First-principles data

According to r²SCAN, rhombohedral La<sub>2</sub>Rh<sub>3</sub>Zn (R-3m, #166) has an electronic density of states near the Fermi level (within about 0.4 eV) of 0.440 states/eV per atom.